Simulation summary

Ti2Pd3 [Cmcm] | r2SCAN meta-GGA | shear modulus 41 GPa | Young's modulus 114 GPa
fluorite-type AuGa₂, (111) slab | r2SCAN meta-GGA | work function 4.37 eV
MgB9N [R-3m] | r2SCAN meta-GGA | magnetic moment 0.00 μB per atom
Ba₂CaP₂ [No. 14] | r2SCAN+rVV10 | magnetic moment 0.00 μB per atom
Sr₂CaAsN [No. 74] | r2SCAN+rVV10 | formation energy -1.19 eV per atom
Sr2Rh [Fm-3m] | the RPA on a second structure type (on r2SCAN's orbitals) | relative energy of the rutile form by the RPA 10 meV per atom | absolute RPA energy difference from the rutile form 10 meV per atom
ZrNiSb [No. 62] | DFT-LDA | shear modulus 65 GPa | Young's modulus 171 GPa
Ba₅Cr₅O₁₄ [No. 164] | r2SCAN+U | magnetic moment 0.00 μB per atom
CrB-type scandium monosilicide [No. 63] | r2SCAN meta-GGA | bulk modulus 107 GPa
Ti2CdC [P63/mmc] | r2SCAN meta-GGA | volume 14.9 Å³ per atom
iron(III) tellurate (Fe₂TeO₆) [No. 60] | r2SCAN+U | magnetic moment 0.00 μB per atom
Fe₃Sn₂Ge₃ [No. 2] | r2SCAN meta-GGA | largest atomic moment 2.60 μB | magnetisation 0.58 T | size of the spin polarisation at Fermi level 17 % | lead of parallel spins over the best other order 21 meV per magnetic atom